With rev-vdW-DF2//r²SCAN+rVV10, we obtain for the reaction O-H* + Ru(EtCp)2 → O-Ru(EtCp)* + EtCpH (Ru(EtCp)2 = bis(ethylcyclopentadienyl)ruthenium) on OH-covered m-HfO$_{2}$($\bar{1}$11) (terminal hydroxyls: 2.3 nm⁻², bridging hydroxyls: 2.3 nm⁻²) (lateral cell area: 1.31 nm²) (remark: not checked against measurements) a reaction energy (from the separated reactants to the adsorbed products) of 0.45 eV, a reaction energy (from the separated reactants to the separated products) of 1.96 eV, a reaction energy (from the separated reactants to the separated products, with the surface annealed) of 1.72 eV and a desorption energy of the gaseous product of 1.51 eV.

With r²SCAN+rVV10, we obtain for the reaction [C4H9S]* + GaCl3 → Cl* + [C4H9S]GaCl2 at a full inhibitor layer of butanethiol (bound by BuSH → C4H9S* + ½ H2; 5.6 per nm²), less one molecule per cell, on bare TiN(100) (1.78 nm² cell) (remark: not checked against measurements; in the adsorbed product the ligand only bridges to the surface; the reference layer relaxed to a lower form) a reaction energy (from the separated reactants to the adsorbed products) of -1.31 eV.

With optB88-vdW//r²SCAN+rVV10, we obtain for the reaction MoF6 → MoF4* + F* + F* at a full inhibitor layer of acetic acid (bound by AcOH → C2H3O* + O* + ½ H2; 3.9 per nm²) on clean Mo(110) (lateral cell area: 1.54 nm²) (remark: not checked against measurements) a reaction energy (from the separated reactants to the adsorbed products) of -1.73 eV.

Calculations on the reaction Ir(MeCp)(chd) → C12H14Ir* + H* (by C-H scission; Ir(MeCp)(chd) = (1,3-cyclohexadiene)(methylcyclopentadienyl)iridium) on clean Cu(111) (lateral cell area: 0.88 nm²) with rev-vdW-DF2//r²SCAN+rVV10 (remark: not checked against measurements) yield a reaction energy (from the separated reactants to the adsorbed products, with the surface annealed) of -0.31 eV.

With HSE06-D3(BJ)//r²SCAN+rVV10, we obtain for the reaction O-H* + RuO4 → O-RuO3(OH)* at a full inhibitor layer of (dimethylamino)dimethyl(octyl)silane (bound by SiMe2(nOct)(NMe2) + H* → SiC10H23* + C2H7N; 2.8 per nm²), less one molecule per cell, on amorphous SiO2 with 4.1 OH per nm² (1.45 nm² cell) (remark: not checked against measurements; its electronic state is in doubt; one patch of a glass that a learned potential made; the reference layer relaxed to a lower form; the slab has a lower form) a reaction energy (from the separated reactants to the adsorbed products) of 0.89 eV.

Calculations on the reaction Hf(NMe2)4 → C8H23HfN4* + H* (by C-H scission; Hf(NMe2)4 = tetrakis(dimethylamido)hafnium) at a full inhibitor layer of tris(dimethylamino)(methyl)silane (bound by SiMe(NMe2)3 → SiC5H15N2* + C2H6N*; 1.3 per nm²) on clean W(110) (lateral cell area: 1.48 nm²) with rev-vdW-DF2//r²SCAN+rVV10 (remark: not checked against measurements; a product has no bond to the surface, and might desorb; the inhibitors move aside, over an unknown barrier) yield a reaction energy (from the separated reactants to the adsorbed products) of 0.31 eV.

Calculations on the reaction Ru(acac)2* + H2 → RuH(acac)* + Hacac on amorphous Si3N4 with 4.3 NH2 and 4.3 NH per nm², carrying the product of N-H* + Ru(acac)3 → N-Ru(acac)2* + Hacac (lateral cell area: 2.33 nm²) with optB88-vdW//r²SCAN+rVV10 (remark: not checked against measurements; its edge-sharing tetrahedra may be unusually reactive; one patch of a glass that a learned potential made; the slab has a lower form) yield a reaction energy (from the separated reactants to the adsorbed products) of 0.81 eV, a reaction energy (from the separated reactants to the separated products) of 2.02 eV and a desorption energy of the gaseous product of 1.21 eV.

With optB88-vdW//r²SCAN+rVV10, we obtain for the reaction Ru(chd)(CO)2* + H2 → Ru(chd)(CO)(H2)* + CO on amorphous MoO3 with 4.1 OH per nm² (a model of molybdenum's native oxide), carrying the product of Ru(chd)(CO)3 → Ru(chd)(CO)2* + CO (lateral cell area: 1.46 nm²) (remark: not checked against measurements; one patch of a glass that a learned potential made; the precursor's own reaction is doubtful) a reaction energy (from the separated reactants to the separated products) of 1.27 eV.

With HSE06-D3(BJ)//r²SCAN+rVV10, we obtain for the reaction O-H* + MoO2Cl2 → O-MoO2Cl* + HCl at a full inhibitor layer of trimethoxy(phenyl)silane (bound by SiPh(OMe)3 + H* → SiC8H11O2* + CH4O; 1.8 per nm²), less one molecule per cell, on amorphous Al$_{2}$O$_{3}$ surface with an OH density of 7.2 nm⁻² (lateral cell area: 1.11 nm²) (remark: not checked against measurements; one patch of a glass that a learned potential made; the slab has a lower form) a reaction energy (from the separated reactants to the adsorbed products) of -1.31 eV and a reaction energy (from the separated reactants to the separated products) of -0.99 eV.

With r²SCAN+rVV10, we obtain for the reaction Ru(EtCp)(C7H8)* + H2 → RuH(C7H8)* + EtCpH on wurtzite CoO(0001) with 5.7 bridging OH per nm² (a model of cobalt's native oxide), carrying the product of Ru(EtCp)2 → C14H17Ru* + H* (by C-H scission, and then H2O leaves to the gas, taking the surface's OH with it) (lateral cell area: 1.40 nm²) (remark: not checked against measurements; the precursor's own reaction is doubtful) a reaction energy (from the separated reactants to the adsorbed products) of 1.22 eV and a reaction energy (from the separated reactants to the separated products, with the surface annealed) of 1.58 eV.

Calculations on the reaction Mo(CO)6 → Mo(CO)5* + CO* on bare CoSi$_{2}$(111) with the surface stacking sequence Si/Co/Si (lateral cell area: 1.10 nm²) with rev-vdW-DF2//r²SCAN+rVV10 (remark: not checked against measurements; other bonds change too) yield a reaction energy (from the separated reactants to the adsorbed products, with the surface annealed) of -1.26 eV.

With HSE06-D3(BJ)//r²SCAN+rVV10, we obtain for the reaction Si3H8 → SiH(SiH3)2* + H* on Si0.5Ge0.5(100)-(2×1), with one Cl on each dimer atom (1.22 nm² cell) (remark: not checked against measurements; one random arrangement of the alloy) a reaction energy (from the separated reactants to the adsorbed products) of -0.06 eV.

With optB88-vdW//r²SCAN+rVV10, we obtain for the reaction Ti(NMe2)4 → Ti(NMe2)3* + NMe2* (Ti(NMe2)4 = tetrakis(dimethylamido)titanium) on disordered RuO$_{2}$ layer on Ru(0001), with 3.8 OH per nm² (a model of ruthenium's native oxide) (lateral cell area: 1.57 nm²) (remark: not checked against measurements; its electronic state is in doubt; one patch of a glass that a learned potential made; other bonds change too) a reaction energy (from the separated reactants to the adsorbed products, with the surface annealed) of -2.39 eV.

With rev-vdW-DF2//r²SCAN+rVV10, we obtain for the reaction O-H* + MoCp2H2 → O-MoH(C5H5)2* + H2 (MoCp2H2 = bis(cyclopentadienyl)dihydridomolybdenum) on amorphous Ta$_{2}$O$_{5}$ surface with an OH density of 4.7 nm⁻² (lateral cell area: 1.27 nm²) (remark: not checked against measurements; a structure isn't fully relaxed; one patch of a glass that a learned potential made; the slab has a lower form) a reaction energy (from the separated reactants to the adsorbed products) of -1.06 eV, a reaction energy (from the separated reactants to the separated products) of -0.99 eV and a desorption energy of the gaseous product of 0.07 eV.

Calculations on the reaction Hf(NEtMe)4 → Hf(NEtMe)3* + NEtMe* (Hf(NEtMe)4 = tetrakis(ethylmethylamido)hafnium) on bare Co(0001) (1.47 nm² cell) with RPBE//r²SCAN+rVV10 (remark: not checked against measurements) yield a reaction energy (from the separated reactants to the adsorbed products, with the surface annealed) of 0.56 eV.

With r²SCAN+rVV10, we obtain for the reaction N-H* + MoCl5 → N-MoCl4* + HCl at a full inhibitor layer of butanethiol (bound by BuSH + NH2* → C4H9S* + NH3; 3.4 per nm²), less one molecule per cell, on Si(100)-2×1 fully covered by H–Si–Si–NH$_{2}$ dimers with the same orientation along the row (lateral cell area: 1.18 nm²) (remark: not checked against measurements) a reaction energy (from the separated reactants to the adsorbed products) of -0.32 eV and a reaction energy (from the separated reactants to the separated products) of 0.02 eV.